First-principles data

Within G0W0@ωB97X-D3(BJ)//ωB97X-D3(BJ), gaseous MoF2Cl4 (name: tetrachlorodifluoromolybdenum) (remark: not checked against measurements) is found to have a binding energy of occupied level 1 counted down from the HOMO, degenerate levels counted once of 11.3 eV, a binding energy of occupied level 2 counted down from the HOMO, degenerate levels counted once of 12.0 eV, a binding energy of occupied level 3 counted down from the HOMO, degenerate levels counted once of 12.3 eV, a binding energy of occupied level 4 counted down from the HOMO, degenerate levels counted once of 12.7 eV, a binding energy of occupied level 5 counted down from the HOMO, degenerate levels counted once of 13.2 eV and a binding energy of occupied level 6 counted down from the HOMO, degenerate levels counted once of 14.7 eV.
An O atom (bonded to 3 In and 2 Zn; 3.73 Å from the defect) at interstitial H (charge -1; as a hydroxyl; nearest metals Zn at 2.6 Å, In at 2.8 Å, Ga at 2.8 Å, In at 2.8 Å and Zn at 2.9 Å) in amorphous In-Ga-Zn oxide (In:Ga:Zn = 3:1:2) was studied in HSE06 on r²SCAN geometries (remark: such values missed their lab check; a learned potential made the glass; it may ionize in a larger cell; metals trap two of the electrons, and in HSE06 such forms are almost never as stable as charge +1), where its C_Q (e²qQ/h) of ¹⁷O equals 2.33 MHz.
Within HSE06, a phosphorus–nitrogen defect pair (P(Si)–N(O)) in zircon-type ZrSiO4 (charge +1, spin 1/2, about Cs symmetry, nucleus: Zr with 7 O at 2.09 to 2.30 Å and 1 N at 2.26 Å, 2.26 Å from the atom with the most spin) is found to have a quadrupole interaction constant eQV_zz/h for zirconium-91 of -18.1 MHz, a η_EFG of 0.17, a local spin population from Voronoi analysis of -0.006 electrons, a l = 0 projected spin population in the atom's PAW sphere of -0.002 electrons, a p-orbital spin population in the atom's PAW sphere of -0.001 electrons and a Nd↑ − Nd↓ in the atom's PAW sphere of -0.006 electrons.
Within r²SCAN on r²SCAN+rVV10 geometries, a (111)-cut slab of r-phase (R3) HfO2 with 5 cationic layers and vacuum on both sides (indexed on a 5.1 × 5.1 × 5.1 Å cell, with 2 × (O replaced by NH) on each face per 44 Å² cell, faces named by its polarization as cut) (remark: not checked against measurements) is found to have a bulk energy of the parent phase with respect to monoclinic P21/c bulk of 203.7 meV per cation.